Calculated properties

Ga vacancy near the HfO2/GaN(0001) interface, 1.6 Å deep in GaN from interface 2, the N-polar (000-1) face of GaN in contact with HfO2, 4-fold N coordinated by HSE06 (remark: one site in one model; includes a wider rearrangement of the stack; not converged with the cell's size; this method missed its lab check; includes rebonding) => vertical level above valence band of GaN (charge +1 to 0) 3.13 eV, relaxation energy after the vertical transition (charge +1 to 0) 1.24 eV, vertical level above valence band of GaN (charge 0 to +1) 0.79 eV, relaxation energy after the vertical transition (charge 0 to +1) 1.10 eV, mass-weighted displacement ΔQ between the charge states (+1/0) 4.8 amu^½ Å